Computed values

(0001)-oriented crystalline SiO₂ (α-quartz) with 9.7 geminal surface hydroxyls per nm², O atom (bonded to O and Si of the surface) of reacted atomic O (turned into HO2 (with OH from the slab, on Si)), at a coverage of 0.70/nm² / r2SCAN ΔSCF on r2SCAN+rVV10 geometries (remark: its lab check passed, but had no case like this; other products may be lower) / initial-state term of ΔEB(O 1s) relative to the substrate line: 1.15 eV